DFT results

PBEsol ΔSCF on r2SCAN+rVV10 geometries predicts that a surface Hf atom (bonded to 6 O, and to Cl of the adsorbate; 0.6 Å below the adsorbate-free surface's top heavy atom) beside intact adsorbed MoO2Cl2 on bare monoclinic-phase HfO2 (001) substrate (0.95 nm⁻² coverage) (remark: its lab check passed, but had no case like this; the surface is metastable, as it has a lower form; partly dissociated, with a bond stretched by over 18%; at best metastable, as a reacted form is lower; a bond of the surface opens; less sure for a transition metal in a compound) has a Hf 4f7/2 binding energy shift relative to the substrate peak of 0.06 eV.